r2SCAN+rVV10 gives GaMe3 adsorbed on fluorinated anatase TiO2(001), with 4.7 terminal F per nm² (intact molecule, surface coverage 0.78 nm^-2) (remark: the real surface's reconstruction is left out) a shortest bond from adsorbate C to surface Ti of 2.35 Å, a shortest bond from adsorbate Ga to surface O of 2.05 Å and a largest change in Ga-C bond length on adsorption of 0.116 Å.